1. Sr7W4O19 (C2/m): r2SCANh average volume per atom 13.2 Å3/atom
2. Cd2InBi5 (Cm): r2SCAN+rVV10 density ρ 9.72 g/cc, energy above the convex hull of competing phases 105 meV atom⁻¹, E_coh per atom 2.16 eV atom⁻¹, DOS at EF 0.40 per eV per atom